Co2Hf2Y (No. 139) by DFT (r2SCAN) -> unscreened free-carrier plasma energy ħω_p 3.67 eV, minimum principal-axis bare plasma energy ħω_p,min 3.50 eV, lowest plasmon energy ħω_pl 12.27 eV, solar energy absorption of an opaque layer 46 %, visible transmittance T_vis at a film thickness of 10 nm 19 %, width of the hyperbolic region 0.00 eV
AuSc6C4 (No. 63) by DFT (r2SCAN) -> unscreened free-carrier plasma energy ħω_p 2.09 eV, minimum principal-axis bare plasma energy ħω_p,min 0.92 eV, lowest plasmon energy ħω_pl 12.65 eV, solar energy absorption of an opaque layer 53 %, visible transmittance T_vis at a film thickness of 10 nm 29 %, width of the hyperbolic region 0.11 eV
NbBS (No. 166) by r2SCAN+rVV10 -> unscreened free-carrier plasma energy ħω_p 2.78 eV, minimum principal-axis bare plasma energy ħω_p,min 0.30 eV, lowest plasmon energy ħω_pl 22.49 eV, solar energy absorption of an opaque layer 55 %, visible transmittance T_vis at a film thickness of 10 nm 31 %, width of the hyperbolic region 0.00 eV
Au2Fe3 (No. 139) by DFT (r2SCAN) -> unscreened free-carrier plasma energy ħω_p 6.73 eV, minimum principal-axis bare plasma energy ħω_p,min 6.19 eV, plasmonic quality factor −ε1/ε2 at 633 nm 0.60, solar energy absorption of an opaque layer 32 %, visible transmittance T_vis at a film thickness of 10 nm 28 %, width of the hyperbolic region 0.00 eV
Al2Ga5La5 (No. 12) by DFT (r2SCAN) -> unscreened free-carrier plasma energy ħω_p 2.86 eV, minimum principal-axis bare plasma energy ħω_p,min 2.29 eV, lowest plasmon energy ħω_pl 12.62 eV, plasmonic quality factor −ε1/ε2 at 633 nm 0.07, solar energy absorption of an opaque layer 43 %, visible transmittance T_vis at a film thickness of 10 nm 25 %
PtBaP (No. 187) by DFT (r2SCAN) -> unscreened free-carrier plasma energy ħω_p 4.62 eV, minimum principal-axis bare plasma energy ħω_p,min 1.11 eV, lowest plasmon energy ħω_pl 12.18 eV, interband transition threshold 0.81 eV, plasmonic quality factor −ε1/ε2 at 633 nm 0.74, solar energy absorption of an opaque layer 48 %
AuNi4S8 (No. 216) by DFT (r2SCAN) -> unscreened free-carrier plasma energy ħω_p 2.20 eV, lowest plasmon energy ħω_pl 21.02 eV, plasmonic quality factor −ε1/ε2 at 633 nm 0.02, solar energy absorption of an opaque layer 50 %, visible transmittance T_vis at a film thickness of 10 nm 35 %, average interband ε₂ between 800 and 2500 nm 23
GaRh5Y2B2 (No. 127) by DFT (r2SCAN) -> unscreened free-carrier plasma energy ħω_p 2.97 eV, minimum principal-axis bare plasma energy ħω_p,min 2.51 eV, lowest plasmon energy ħω_pl 13.25 eV, solar energy absorption of an opaque layer 48 %, visible transmittance T_vis at a film thickness of 10 nm 25 %, width of the hyperbolic region 0.00 eV
GaPdCaGe2 (No. 119) by DFT (r2SCAN) -> unscreened free-carrier plasma energy ħω_p 4.50 eV, minimum principal-axis bare plasma energy ħω_p,min 4.00 eV, lowest plasmon energy ħω_pl 14.52 eV, solar energy absorption of an opaque layer 45 %, visible transmittance T_vis at a film thickness of 10 nm 25 %, width of the hyperbolic region 0.00 eV
OsWV2 (No. 225) by DFT (r2SCAN) -> unscreened free-carrier plasma energy ħω_p 4.49 eV, lowest plasmon energy ħω_pl 14.29 eV, solar energy absorption of an opaque layer 36 %, visible transmittance T_vis at a film thickness of 10 nm 14 %, average interband ε₂ between 800 and 2500 nm 74
CsCo2S2 (I4/mmm) by DFT (r2SCAN) -> unscreened free-carrier plasma energy ħω_p 1.92 eV, minimum principal-axis bare plasma energy ħω_p,min 0.26 eV, lowest plasmon energy ħω_pl 12.97 eV, interband transition threshold 0.62 eV, solar energy absorption of an opaque layer 74 %, visible transmittance T_vis at a film thickness of 10 nm 54 %
Ga2Ir2Mg (No. 127) by DFT (r2SCAN) -> unscreened free-carrier plasma energy ħω_p 4.96 eV, lowest plasmon energy ħω_pl 19.75 eV, plasmonic quality factor −ε1/ε2 at 633 nm 0.01, solar energy absorption of an opaque layer 45 %, visible transmittance T_vis at a film thickness of 10 nm 28 %, width of the hyperbolic region 0.00 eV
ZnIr2Ge (No. 123) by DFT (r2SCAN) -> unscreened free-carrier plasma energy ħω_p 4.92 eV, minimum principal-axis bare plasma energy ħω_p,min 4.67 eV, lowest plasmon energy ħω_pl 20.10 eV, solar energy absorption of an opaque layer 44 %, visible transmittance T_vis at a film thickness of 10 nm 23 %, width of the hyperbolic region 0.00 eV
WNb2Ta3 (No. 74) by DFT (r2SCAN) -> unscreened free-carrier plasma energy ħω_p 7.29 eV, minimum principal-axis bare plasma energy ħω_p,min 6.64 eV, lowest plasmon energy ħω_pl 14.35 eV, plasmonic quality factor −ε1/ε2 at 633 nm 0.16, solar energy absorption of an opaque layer 33 %, visible transmittance T_vis at a film thickness of 10 nm 29 %
G-phase Ni16Mg6Si7 by DFT (r2SCAN) -> unscreened free-carrier plasma energy ħω_p 2.42 eV, lowest plasmon energy ħω_pl 19.93 eV, plasmonic quality factor −ε1/ε2 at 633 nm 0.57, solar energy absorption of an opaque layer 37 %, visible transmittance T_vis at a film thickness of 10 nm 31 %, average interband ε₂ between 800 and 2500 nm 51
GaPd8Si2 (No. 12) by DFT (r2SCAN) -> unscreened free-carrier plasma energy ħω_p 5.01 eV, minimum principal-axis bare plasma energy ħω_p,min 4.45 eV, lowest plasmon energy ħω_pl 16.66 eV, plasmonic quality factor −ε1/ε2 at 633 nm 0.13, solar energy absorption of an opaque layer 39 %, visible transmittance T_vis at a film thickness of 10 nm 27 %